DFT results

Y3ZnAl2 [P-3m1], (10-10) facet, 4.4 Å film by HSE06 hybrid DFT → theoretical Eg 0.00 eV
Mn4Ru8Sb3As [Pm-3m] by MACE-MPA-0 (machine-learned potential) → K0 218 GPa
KCaBiI6 [P312], (11-20) facet, 3.9 Å film by r2SCAN meta-GGA → theoretical Eg 2.25 eV
Fe3Si4 [C2/m], (001) facet, 8.9 Å film by HSE06 hybrid DFT → net magnetic moment μ 0.80 μB/atom
Sc2TaNbO8 [P2] by DFT-LDA (remark: doubtful: it includes the strain energy of another functional's geometry) → formation energy -3.52 eV/atom
MgAu2Bi [P4/mmm], (110) facet, 12.1 Å film by HSE12s (remark: doubtful) → density of states within about 0.2 eV of the Fermi energy 0.261 states/eV per atom
CaCo2B2N [I4/mmm] by DFT (PBEsol) → K0 197 GPa
La2YNi2B2N3 [I4/mmm], (100) surface, 5.5 Å film by DFT-LDA (remark: doubtful: it includes the strain energy of another functional's geometry) → surface energy per unit area 1.95 J/m2
PtPdSi [Pm] by OFR2 → density of states within about 0.4 eV of the Fermi energy 0.223 states/eV per atom
RbNiC2N2Br [I4/mmm], neutral Ni vacancy (next to 4 N), 28-atom cell by PBEsol+SOC → net μ_spin per cell 1.986 Bohr magnetons, maximum site-projected spin moment 1.156 Bohr magnetons, maximum magnitude of the site-projected orbital moment 0.078 Bohr magnetons
MgCd3Hg2Te6 [P1], Sb_Te (site 1 of 6), 1 in 12 by DFT (PBEsol) → energy of substitution 1.62 eV
Al3BN2P2 [P3m1], (11-20) facet, 6.6 Å film by r2SCAN meta-GGA → average nearest-neighbor distance ⟨dNN⟩ 1.825 angstrom, slab thickness between the outermost nuclei 6.407 angstrom, minimum interatomic distance 1.409 angstrom